DFT results

1. B<sub>4</sub>Ir<sub>3</sub>Ru<sub>2</sub>Y<sub>2</sub> (Fmmm): DFT (r2SCAN) elastic modulus c<sub>11</sub> 393 GPa, elastic modulus c<sub>12</sub> 143 GPa, elastic modulus c<sub>13</sub> 116 GPa, elastic modulus c<sub>22</sub> 331 GPa, elastic modulus c<sub>23</sub> 172 GPa, elastic modulus c<sub>33</sub> 397 GPa
2. Ca<sub>2</sub>O<sub>7</sub>P<sub>2</sub> (C2/m): DFT (r2SCAN) elastic modulus c<sub>11</sub> 210 GPa, elastic modulus c<sub>12</sub> 47.3 GPa, elastic modulus c<sub>13</sub> 67.3 GPa, elastic modulus c<sub>22</sub> 150 GPa, elastic modulus c<sub>23</sub> 87.0 GPa, elastic modulus c<sub>33</sub> 138 GPa
3. diopside (CaMgO<sub>6</sub>Si<sub>2</sub>) (C2/c): DFT (r2SCAN) elastic modulus c<sub>46</sub> 5.8 GPa
4. AlB<sub>4</sub>Nb (Immm): DFT (r2SCAN) elastic modulus c<sub>44</sub> 124 GPa, elastic modulus c<sub>55</sub> 171 GPa, elastic modulus c<sub>66</sub> 205 GPa
5. GePtU (Imm2): DFT (r2SCAN) elastic modulus c<sub>44</sub> 54.9 GPa, elastic modulus c<sub>55</sub> 51.2 GPa, elastic modulus c<sub>66</sub> 53.2 GPa
6. O<sub>8</sub>Sr<sub>6</sub>Zr (Fm-3m): DFT (r2SCAN) elastic modulus c<sub>11</sub> 175 GPa, elastic modulus c<sub>12</sub> 52.0 GPa, elastic modulus c<sub>44</sub> 56.7 GPa
7. CsRbSe<sub>3</sub> (Cmc2<sub>1</sub>): r²SCAN+rVV10 elastic modulus c<sub>44</sub> 8.7 GPa, elastic modulus c<sub>55</sub> 11.1 GPa, elastic modulus c<sub>66</sub> 11.1 GPa
8. BaIr<sub>2</sub>Ni (R-3m): DFT (r2SCAN) elastic modulus c<sub>11</sub> 280 GPa, elastic modulus c<sub>12</sub> 99.0 GPa, elastic modulus c<sub>13</sub> 19.8 GPa, elastic modulus c<sub>33</sub> 155 GPa, elastic modulus c<sub>44</sub> 11.5 GPa, elastic modulus c<sub>14</sub> 3.4 GPa